formula & symmetry & case & experiment & theory & remark & result \\
\hline
beta-BaHfP$_2$O$_8$ & - & - & - & DFT (PBEsol) & - & ΔH$_f$ -2.92 eV per atom \\
In2AlP2As & P3m1 & -4.5% biaxial strain in the (0001) plane, other dimensions held & - & LDA (VWN) & - & calculated lowest direct bandgap 1.061 eV \\
CuPtAg$_4$ & C2/m & - & - & EAM (force field) & without LO-TO splitting & highest-frequency Γ mode without LO–TO splitting 204 cm-1 \\
Cd$_4$Te$_3$Se & Amm2 & - & - & BEEF-vdW & - & volume per atom 37.4 Å³ per atom \\
NaAgCdSiS$_2$Se$_2$ & P1 & - & - & DFT (PBEsol) & - & static dielectric constant 9.3 \\
Ba2Ag & R-3m & - & - & PET-OMAD-S (machine-learned potential) & - & Hill shear modulus 5.68 GPa; Hill Young's modulus E$_H$ 14.29 GPa; elastic constant C$_{11}$ 14.85 GPa; elastic constant C$_{12}$ 7.44 GPa; elastic constant C$_{13}$ 7.17 GPa; elastic constant C$_{33}$ 15.34 GPa \\
Fe$_2$RuAl$_3$ & P4/mmm & - & - & HSEsol & doubtful: it relaxed to a cell whose proportions differ from the given one's by over 8% & magnetic moment 0.82 μB/atom \\
Sc$_2$InAl$_3$N$_6$ & P$\bar{3}$m1 & (0001) in-plane biaxial strain of +1.6%, no out-of-plane cell relaxation & - & r2SCAN meta-GGA & - & average distance from each atom to its closest neighbor 2.147 Å; minimum first-shell distance around Sc 2.229 Å; distance from scandium to the furthest atom in its first coordination sphere 2.230 Å \\
Lu$_2$GeMoO$_8$ & I$\bar{4}$ & - & - & DFT (PBEsol) & - & compression modulus 162 GPa \\
Pt$_2$MgGa & P4/mmm & at the lattice parameters of Pt$_2$AgGa & - & DFT (PBEsol) & doubtful & average band velocity magnitude at E$_F$ 8.788 10⁵ m/s \\
LuScCu$_2$O$_2$Se$_2$ & P4mm & - & - & TASK & - & m$_e$* 1.64 m0 \\
WRu5Al4 & P4/mmm & - & - & PET-OMat-S (machine-learned potential) & without LO-TO splitting & highest-frequency Γ mode without LO–TO splitting 327 cm-1 \\
Ta$_2$VN$_3$ & P$\bar{6}$2c & - & - & DFT (PBEsol) & - & frequency of the lowest Γ-point optical mode (negative values denote imaginary frequencies) 151.4 cm-1; phonon-induced electrical resistivity parallel to the basal plane at 300 K 21.46 micro-ohm cm; c-axis resistivity due to electron-phonon scattering at 300 K 16.93 micro-ohm cm; e-ph coupling constant 0.096; electronic mean free path at T = 300 K 21.30 nm \\
K$_2$NaH$_2$F & Cm & - & - & HSE06 hybrid DFT & - & directional harmonic mean hole mass ⟨1/m$_h$*⟩⁻¹ 3.808 m0 \\
TiV$_5$W$_2$ & I4/mmm & - & - & HISS & - & calculated band gap E$_g$ 0.00 eV \\
Ba$_2$AgO$_3$ & Immm & - & - & vdW-DF-cx & - & volume per atom 17.7 Å³ per atom \\
TlInSeCl$_6$ & I$\bar{4}$ & -0.8% uniaxial deformation along [001] & - & evGW@r²SCAN & - & calculated lowest direct bandgap 4.636 eV \\
HfMoSi4C6 & Pmm2 & - & - & MS1 & - & DOS near E$_F$ (about ±0.4 eV) 0.179 states/eV per atom \\
hexagonal WSi$_2$ & - & +0.5% uniaxial deformation along [1$\bar{1}$00] & WSi2 (hexagonal, P6222): band gap = 0.4 eV (film, thermal gap from intrinsic region above 800 K, metastable phase, sheet resistivity vs temperature) & WC & - & calculated band gap E$_g$ 0.00 eV \\
NiMoO$_3$ & R$\bar{3}$ & -2% biaxial strain parallel to (0001) & - & r2SCAN meta-GGA & without LO-TO splitting & highest-frequency Γ mode without LO–TO splitting 687 cm-1 \\
Na6OTe2 & P-3m1 & - & - & HSE06 hybrid DFT & - & ΔH$_f$ -1.08 eV per atom \\
Cd$_3$PbSe$_4$ & Pm$\bar{3}$m & - & - & HSEsol & - & volume per atom 23.7 Å³ per atom \\
Al$_4$Se$_3$S$_3$ & P1 & - & - & HSE06 hybrid DFT & - & average distance d$_{avg}$ from S to the 2 nearest atoms 2.300 Å \\
HfAuIn & F$\bar{4}$3m & +2% biaxial strain parallel to (001) & - & HSE06 hybrid DFT & - & calculated lowest direct bandgap 1.032 eV \\
SnGeO$_3$ & R3m & at the lattice parameters of ZnGeO$_3$ & - & r2SCAN meta-GGA & - & average distance from each atom to its closest neighbor 1.910 Å; mean distance between the tin site and the 3 closest atoms 2.391 Å \\
SnSi$_2$Ge$_3$ & Imm2 & - & - & r2SCAN meta-GGA & - & volume per atom 23.5 Å³ per atom \\
Zn$_5$SeTe$_4$ & R$\bar{3}$m & - & - & SevenNet-0 (machine-learned potential) & without LO-TO splitting & highest-frequency Γ mode without LO–TO splitting 139 cm-1 \\
Be$_2$CdZn$_2$S$_5$ & R3m & - & - & M06-SX & - & calculated band gap E$_g$ 3.41 eV \\
In$_3$GaAlN$_5$ & Cm & - & - & HSE06 hybrid DFT & - & volume per atom 13.5 Å³ per atom \\
AuIn$_2$SbTe$_2$ & I$\bar{4}$m2 & at the lattice parameters of AgIn$_2$SbTe$_2$ & - & DFT (PBEsol) & - & frequency of the lowest Γ-point optical mode (negative values denote imaginary frequencies) 22.88 cm-1 \\
rock-salt ZrN & Fm-3m & +2.4% uniaxial strain along [001], other dimensions held & - & DFT (PBEsol) & - & in-plane ρλ product 6.584 10⁻¹⁶ Ω m²; c-axis resistivity–mean free path product 6.884 10⁻¹⁶ Ω m²; elastic strain energy 11.26 meV atom⁻¹; uniaxial stress (tension positive) 12.08 GPa \\
LiBiTe$_2$ & R$\bar{3}$m & - & - & mBJ & - & m$_e$* 0.20 m0 \\